Simulation summary

Compound & Theory & Remark & D_0 [eV] \\
\hline
the gas-phase dissociation TiF3(NMe2) → TiF3 + NMe2 & r2SCAN-D4//ωB97X-D3(BJ) & not checked against measurements & 3.27 \\
bond scission in a free Mg(SiH$_{3}$)Cl molecule to form MgCl and SiH$_{3}$ & PBE0-D3(BJ)//ωB97X-D3(BJ) & not checked against measurements & 2.44 \\